First-principles data

crystal & case & theory & interatomic distance R(Ni-O) for the bond cleaved during the reaction [angstrom] & nickel-oxygen bond order from Mayer analysis for the bond that the reaction breaks & interatomic distance R(H-N) for the bond cleaved during the reaction [angstrom] & hydrogen-nitrogen bond order from Mayer analysis for the bond that the reaction breaks & Ni-N internuclear distance for the bond formed in going from reactants to products [angstrom] & nickel-nitrogen bond order from Mayer analysis for the bond that the reaction forms \\
\hline
the reactant complex of the gas-phase protolysis Ni(acac)2 + (CH3)3CNH2 → Ni((CH3)3CNH)(acac) + Hacac & triplet; Hacac: acetylacetone (enol), acac: acetylacetonate & ωB97X-V & 1.99 & 0.92 & 1.02 & 0.97 & 2.08 & 0.43 \\